Calculated properties

Compound, Case, Method, Remark, min. Ge-Ge bond distance [Å], Longest Ge–Ge bond length [Å], Interatomic distance of the Ge-As bond (substrate to adsorbate) [Å]
clean Ge(100)-p(2×2) surface with asymmetric dimers, "surface Ge atom (bonded to 3 Ge, and to As of the adsorbate; 0.4 Å below the adsorbate-free surface's top heavy atom) beside reacted AsH3 (split into AsH2 (on Ge) and H (on Ge)), adsorbed at an areal density of 0.78/nm²", r²SCAN+rVV10, other products may be lower, 2.46, 2.59, 2.46